{"formula": "HfB2", "sg": "No. 191", "case": "Hf-site Ir", "xc": "optB86b-vdW on r²SCAN geometries", "remark": "not checked against measurements; may not be converged with the cell's size", "solution energy of Ir relative to bulk Ir and bulk Hf [eV]": 5.51}
{"formula": "RuTi", "sg": "Pm-3m", "case": "Hf on Ti's site, rich limits set by the pure elements or spontaneous vacancies, ignoring other compounds", "xc": "RPBE on r²SCAN geometries", "remark": "not checked against measurements", "defect formation energy of dissolved Hf, Ru-rich chemical potentials, bulk Hf reference [eV]": -1.26, "defect formation energy of dissolved Hf, Ti-rich chemical potentials, bulk Hf reference [eV]": 0.22}
{"formula": "an extra Pd atom in amorphous Ru72B28", "case": "relaxed from the largest voids, mean over sites", "xc": "PBEsol on r²SCAN geometries", "remark": "not checked against measurements; a learned potential made the glass", "E_sol vs. bulk Pd [eV]": 1.26, "solution energy at the saddle point of the lowest-barrier hop, relative to bulk Pd [eV]": 3.23}
{"formula": "ScAl", "sg": "No. 221", "case": "Sc-site W, chemical potentials bounded by the elemental phases or spontaneous vacancy formation, competing compounds not considered", "xc": "optB86b-vdW on r²SCAN geometries", "remark": "not checked against measurements", "defect formation energy of dissolved W, Sc-rich chemical potentials, bulk W reference [eV]": 2.31, "defect formation energy of dissolved W, Al-rich chemical potentials, bulk W reference [eV]": 1.36}
{"formula": "TiN", "sg": "Fm-3m", "case": "Cd on Ti's site", "xc": "optB86b-vdW on r²SCAN geometries", "remark": "not checked against measurements", "solution energy of Cd relative to bulk Cd and bulk Ti [eV]": 6.26}
{"formula": "Ti3SiC2", "sg": "No. 194", "case": "V_Si–H complex, H coordination: 3 Ti, incl. E_f(V_Si) vs. elemental Si, H source: H2 gas", "xc": "r²SCAN+rVV10 on rescaled r²SCAN geometries", "remark": "not checked against measurements", "solution energy without ZPE correction [eV]": 1.28, "ZPE-corrected solution energy (ZPE from r2SCAN) [eV]": 1.35}
{"formula": "WN", "sg": "No. 221", "case": "Br interstitial, most stable site, Br takes a site of N and pushes that atom out, Br next to 3 W and 7 N, host N/W displaced off the lattice sites, Br taken from HBr with release of H2", "xc": "RPBE on rescaled r²SCAN geometries", "remark": "not checked against measurements; the lowest interstitial has a host atom off its site, which may take a high barrier to reach; in the undisturbed crystal it would dissolve less, bind to vacancies much more strongly and perhaps move faster; the small cell strains the interstitial, raising its energy", "solution energy without ZPE correction [eV]": 6.05, "ZPE-corrected solution energy (ZPE from r2SCAN) [eV]": 6.07}
{"formula": "Ta", "sg": "No. 229", "case": "Ar bound to a monovacancy, Ar coordination: 9 Ta, includes vacancy creation, reference state: gaseous Ar", "xc": "r²SCAN+rVV10 on rescaled r²SCAN geometries", "remark": "not checked against measurements", "solution energy without ZPE correction [eV]": 7.17, "ZPE-corrected solution energy (ZPE from r2SCAN) [eV]": 7.20}
{"formula": "a-CaMgSi2O6", "case": "one N2 molecule, energetically preferred site in one glass model, centered 2.71 Å from the nearest atom of the unperturbed network, closest approach N–Mg at 2.64 Å", "xc": "r²SCAN on r²SCAN+rVV10 geometries", "remark": "not checked against measurements; a learned potential made the glass", "E(host + dissolved gas) − E(host) − E(free gas) [eV]": -0.11}
{"formula": "TaB2", "sg": "No. 191", "case": "B-site Pt", "xc": "PBEsol on r²SCAN geometries", "remark": "not checked against measurements", "solution energy of Pt relative to bulk Pt and bulk B [eV]": 2.01}
{"formula": "NbSi2", "sg": "No. 180", "case": "Si-site Cr", "xc": "RPBE on r²SCAN geometries", "remark": "not checked against measurements", "solution energy of Cr relative to bulk Cr and bulk Si [eV]": 1.86}
{"formula": "MoSi2", "sg": "No. 139", "case": "Si-site Cd, chemical potentials bounded by the elemental phases or spontaneous vacancy formation, competing compounds not considered", "xc": "RPBE on r²SCAN geometries", "remark": "not checked against measurements; may not be converged with the cell's size", "defect formation energy of dissolved Cd, Mo-rich chemical potentials, bulk Cd reference [eV]": 2.01, "defect formation energy of dissolved Cd, Si-rich chemical potentials, bulk Cd reference [eV]": 2.70}
{"formula": "Ta2AlC", "sg": "No. 194", "case": "C-site Si", "xc": "r2SCAN", "remark": "not checked against measurements", "Si impurity formation energy, referenced to bulk Si and diamond [eV]": 4.16}
{"formula": "amorphous SnO2", "case": "one Ne atom, at one cell's lowest site, centred 1.88 Å from the nearest atom of the undisturbed glass, closest contact Ne to O 2.38 Å", "xc": "r²SCAN+rVV10", "remark": "not checked against measurements; a learned potential made the glass", "E(host + dissolved gas) − E(host) − E(free gas) [eV]": 0.66, "solution-energy zero-point correction ΔE_ZPE [eV]": 0.04}
{"formula": "Ru2Al3", "sg": "No. 139", "case": "Br interstitial, most favorable site, Br coordination: 2 Al + 4 Ru, host Al off-lattice, referenced to HBr with H2 as product", "xc": "PBEsol on rescaled r²SCAN geometries", "remark": "not checked against measurements; the small cell strains the interstitial, raising its energy", "solution energy without ZPE correction [eV]": 6.22, "ZPE-corrected solution energy (ZPE from r2SCAN) [eV]": 6.24}
{"formula": "MoN", "sg": "No. 62", "case": "N-site Pt", "xc": "r2SCAN", "remark": "not checked against measurements; the perfect host can distort, which makes this less sure", "dissolution energy of Pt with bulk Pt and N2 as reference states [eV]": 6.14}
{"formula": "WC", "sg": "No. 187", "case": "W-site Cr, chemical potentials bounded by the elemental phases or spontaneous vacancy formation, competing compounds not considered", "xc": "optB86b-vdW on r²SCAN geometries", "remark": "not checked against measurements", "defect formation energy of dissolved Cr, W-rich chemical potentials, bulk Cr reference [eV]": 0.73, "defect formation energy of dissolved Cr, C-rich chemical potentials, bulk Cr reference [eV]": 0.24}
{"formula": "interstitial Rh in amorphous GeSe", "case": "defect charge 0, energetically preferred site of each cell, arithmetic mean over cells", "xc": "r²SCAN+rVV10 on r²SCAN geometries", "remark": "not checked against measurements; a learned potential made the glass", "E_sol vs. bulk Rh [eV]": -0.89, "solution energy (atomic Rh reference) [eV]": -6.68}
{"formula": "ZrC", "sg": "No. 225", "case": "W interstitial", "xc": "r2SCAN", "remark": "not checked against measurements", "E_sol(W) vs. bulk W [eV]": 8.52}
{"formula": "TaN", "sg": "No. 187", "case": "N-site Sn", "xc": "optB86b-vdW on r²SCAN geometries", "remark": "not checked against measurements; may not be converged with the cell's size", "dissolution energy of Sn with bulk Sn and N2 as reference states [eV]": 12.12}
{"formula": "TiSi2", "sg": "No. 63", "case": "Ti-site Fe", "xc": "PBEsol on r²SCAN geometries", "remark": "not checked against measurements", "solution energy of Fe relative to bulk Fe and bulk Ti [eV]": 2.45}
{"formula": "an extra Ru atom in amorphous As2Se3", "case": "charge +3, Fermi level at mid-gap, mean over cells' lowest sites", "xc": "HSE06 on r²SCAN geometries", "remark": "not checked against measurements; a learned potential made the glass; charge or spin leaves the guest in some cells; an electronic state is unsure; the guest binds to a flaw of the glass in some cells", "solution energy (atomic Ru reference) [eV]": -3.59}
{"formula": "Nb2N", "sg": "P-31m", "case": "interstitial Ge", "xc": "r2SCAN", "remark": "not checked against measurements; a lower, disordered structure isn't counted; it pushes an atom of N off its site", "E_sol(Ge) vs. bulk Ge [eV]": 4.06}
{"formula": "Nb", "sg": "No. 229", "case": "F bound to a monovacancy, F adjacent to 5 Nb, relative to the vacancy-free host and F2 gas", "xc": "r2SCAN", "remark": "not checked against measurements", "solution energy without ZPE correction [eV]": -1.12, "solution energy E_sol including zero-point energy [eV]": -1.11}
{"formula": "a-Sc2O3", "case": "one N2 molecule, energetically preferred site in one glass model, centered 2.19 Å from the nearest atom of the unperturbed network, closest approach N–O at 2.36 Å", "xc": "r²SCAN+rVV10", "remark": "not checked against measurements; a learned potential made the glass; bonds of the glass change; for the intact gas, which may also react with the glass", "E(host + dissolved gas) − E(host) − E(free gas) [eV]": 0.99, "solution-energy zero-point correction ΔE_ZPE [eV]": 0.07}
{"formula": "interstitial Au in organosilicate glass (SiCOH) with CH2 making up a quarter of the inter-silicon bridges", "case": "defect charge 0, energetically preferred site of each cell, arithmetic mean over cells", "xc": "r²SCAN+rVV10 on r²SCAN geometries", "remark": "not checked against measurements; the glass is a bond-switching model", "E_sol vs. bulk Au [eV]": 3.01, "solution energy (atomic Au reference) [eV]": -0.81}
{"formula": "RhSi", "sg": "No. 62", "case": "Br interstitial, ground-state site, Br source: HBr, by-product: H2", "xc": "PBEsol on rescaled r²SCAN geometries", "remark": "not checked against measurements; the lowest interstitial has a host atom off its site, which may take a high barrier to reach; the small cell strains the interstitial, raising its energy", "solution energy without ZPE correction [eV]": 6.19, "ZPE-corrected solution energy (ZPE from r2SCAN) [eV]": 6.19}
{"formula": "TiTaN2", "sg": "No. 141", "case": "Ta-site Bi, ordered alloy", "xc": "PBEsol on r²SCAN geometries", "remark": "not checked against measurements", "solution energy of Bi relative to bulk Bi and bulk Ta [eV]": 7.34}
{"formula": "interstitial Ta in amorphous Si2N2O", "case": "defect charge 0, energetically preferred site of each cell, arithmetic mean over cells", "xc": "PBEsol on r²SCAN geometries", "remark": "not checked against measurements; a learned potential made the glass; the guest binds to a flaw of the glass in some cells", "E_sol vs. bulk Ta [eV]": 2.04, "solution energy (atomic Ta reference) [eV]": -6.89}
{"formula": "a-GeS2", "case": "one Kr atom, energetically preferred site in one glass model, centered 3.19 Å from the nearest atom of the unperturbed network, closest approach Kr–Ge at 3.41 Å", "xc": "r²SCAN+rVV10", "remark": "not checked against measurements; a learned potential made the glass", "E(host + dissolved gas) − E(host) − E(free gas) [eV]": -0.18, "solution-energy zero-point correction ΔE_ZPE [eV]": 0.01}
{"formula": "an extra Ag atom in amorphous SiO2 of ordinary density, built by bond switching", "case": "charge +1, Fermi level at mid-gap, mean over cells' lowest sites", "xc": "PBEsol on r²SCAN geometries", "remark": "not checked against measurements; the glass is a bond-switching model", "E_sol vs. bulk Ag [eV]": 2.00, "solution energy (atomic Ag reference) [eV]": -1.09}
{"formula": "interstitial B in amorphous Ti42C17N41", "case": "largest interstitial voids as initial sites, relaxed, arithmetic mean over sites", "xc": "r2SCAN", "remark": "not checked against measurements; a learned potential made the glass", "E_sol vs. bulk B [eV]": -0.06}